| Formula | System | Functional | Result |
|---|---|---|---|
| gas-phase oxidative addition Ir(Me-amd)(CO) + H2 → IrH2(Me-amd)(CO) | Me-amd: N,N'-dimethylacetamidinate | ωB97X-D3(BJ) | Ir partial charge in the first reactant (Hirshfeld scheme) 0.06 e; interatomic distance of the second reactant's H–H bond involved in the reaction 0.76 Å; Mayer bond index of the reacting H–H bond of the second reactant 1.00 |
| vapor-phase conversion of Ir(CH2CHCH2)(CO)3 into IrH(CH2CHCH2)(CH3)(CO)3 via CH4 oxidative addition | - | ωB97X-D3(BJ) | Ir partial charge in the first reactant (Hirshfeld scheme) 0.07 e; r(C-H) for the reacting bond of reactant 2 1.10 Å; Mayer bond order of the second reactant's reacting carbon–hydrogen bond 1.00; Hirshfeld atomic charge q(C) in the second reactant -0.17 e |